DFT results

crystal	space group	theory	calculated energy by which the lowest direct gap exceeds the band gap with the DD-RSH-CAM functional [eV]
Al$_{2}$TaVN$_{4}$ (aluminum tantalum vanadium nitride)	Pmmn	DD-RSH-CAM with spin-orbit coupling	0.15
NbS$_{3}$-I	-	DD-RSH-CAM with spin-orbit coupling	0.32